Computed values

Task: estimate the r²SCAN+rVV10 result for orthorhombic Rb₂MnTiS₄ (rubidium manganese titanium sulfide) [Fddd, No. 70].
Answer: largest spin magnetic moment in an atom-centered sphere 3.96 μ_B